DFT results

[r2SCAN+rVV10] Bi4Pt2Ba3 (space group C2/m, no. 12): intraband plasma frequency = 1.50 eV, Fermi-surface rms average of vF = 3.39 ×10⁵ m/s, ρλ = 81.5 ×10⁻¹⁶ Ω m², minimum plasma energy ħω_p = 0.93 eV, maximum plasma energy ħω_p = 1.76 eV, resistivity × MFP along the best axis = 61.6 ×10⁻¹⁶ Ω m²
[HSE06 + SOC] Cu2MgSnSe4 (space group P-42m): electron effective mass along the lightest direction = 0.20 m0, maximum electron effective mass m*e,max over all directions = 0.22 m0, electron effective mass for density of states calculations = 0.20 m0, effective density of states in the conduction band at room temperature = 2.3e+18 cm⁻³, hole effective mass = 0.78 m0, hole density-of-states effective mass = 0.99 m0